Formula, System, Method, Shortest bond from adsorbate N to surface Sn [Å], "Shortest hydrogen bond (N-H···F, from the adsorbate's H to the acceptor) [Å]", Largest change in N-H bond length on adsorption [Å]
NH2 on fluorinated rutile SnO2(110) (4.7 terminal F and 4.7 bridging F per nm²), "coverage 0.78 per nm², intact", r2SCAN+rVV10, 2.24, 1.99, -0.008